First-principles data

Calculations on Zr2Tl3Al3 in P-4m2 with PET-OMAD-S (machine-learned potential) yield an elastic constant C44 of 33.87 GPa.
With GGA-PBE, we obtain for SnO2 in P42/mnm (in the PbO2 lattice) an elastic constant C44 of 53.86 GPa, a Voigt-Reuss-Hill Poisson ratio ν_VRH of 0.153, a longitudinal sound speed in the polycrystalline material of 4.819 km s⁻¹, an aggregate shear-wave velocity VS of 3.085 km s⁻¹ and an elastic Debye temperature θD of 410.7 K. When unstrained SnO2 (cassiterite, P42/mnm) is measured, the transverse speed of sound is 3.4 km/s. When unstrained SnO2 (rutile, P42/mnm) is measured, the Poisson's ratio is 0.294 (298 K, Hill average from single-crystal constants, ultrasonic pulse), the longitudinal speed of sound is 6.91 km/s (polycrystal) and the Debye temperature is 563 K.
Calculations on Co2PSb in P-6m2 with PET-OMat-S (machine-learned potential) yield an elastic constant C44 of 59.17 GPa, a Voigt-Reuss-Hill Poisson ratio ν_VRH of 0.354, a longitudinal sound speed in the polycrystalline material of 5.311 km s⁻¹, an aggregate shear-wave velocity VS of 2.527 km s⁻¹ and an elastic Debye temperature θD of 346.9 K.
With PET-OMat-S (machine-learned potential), we obtain for CrMoC2 in R-3m an elastic constant C44 of 158.8 GPa, a Voigt-Reuss-Hill Poisson ratio ν_VRH of 0.273, a longitudinal sound speed in the polycrystalline material of 7.587 km s⁻¹, an aggregate shear-wave velocity VS of 4.242 km s⁻¹ and an elastic Debye temperature θD of 663.7 K.